BaPtBi3 intermetallic (Pmn2_1, no. 31), (010) surface plane, 19.6 Å thick film by DFT (r2SCAN) -> surface energy σ 0.29 J/m^2
Pt2Ni3 (I4/mmm), (110) surface, 7.6 Å film by DFT (PBEsol) -> surface energy σ 2.35 J/m^2
YZr2Ga intermetallic (Cmcm, no. 63), (110) surface plane, 12.5 Å thick film by SCAN+rVV10 (remark: doubtful: it includes the strain energy of another functional's geometry) -> surface energy σ 1.73 J/m^2
calcium gold tin nitride Ca4AuSnN2 (Amm2, no. 38), (010) surface plane, 3.5 Å thick film by HSEsol (remark: doubtful: it includes the strain energy of another functional's geometry) -> surface energy σ 0.93 J/m^2
ordered In0.2Ga0.2Al0.6Sb (11-20) (R3m, no. 160), 8.8 Å thick film by HISS (remark: doubtful: it includes the strain energy of another functional's geometry) -> surface energy σ 0.60 J/m^2
Pd2Ag7 intermetallic (P-31m, no. 162), (0001) surface plane, 20.8 Å thick film by DFT (r2SCAN) -> surface energy σ 0.94 J/m^2
copper diphosphide (001) (P2_1/c, no. 14), 10.3 Å thick film by DFT (r2SCAN) -> surface energy σ 1.36 J/m^2
magnesium lead selenide Mg3Pb4Se7 (C2/m, no. 12), (100) surface plane, 8.3 Å thick film by PET-OMAD-S (machine-learned potential) -> surface energy σ 0.38 J/m^2
MnCo5 intermetallic (P4/mmm, no. 123), (110) surface plane, 6.9 Å thick film by DFT (PBEsol) -> surface energy σ 3.13 J/m^2
Pt3Cu4Al intermetallic (R3m, no. 160), (11-20) surface plane, 6.8 Å thick film by PET-OMAD-S (machine-learned potential) -> surface energy σ 1.79 J/m^2
PtNi8 intermetallic (I4/mmm, no. 139), (100) surface plane, 15.0 Å thick film by HSEsol (remark: doubtful: it includes the strain energy of another functional's geometry) -> surface energy σ 1.70 J/m^2
CsNaPo (100) (P4/nmm, no. 129), 10.7 Å thick film by DFT (PBEsol) -> surface energy σ 0.26 J/m^2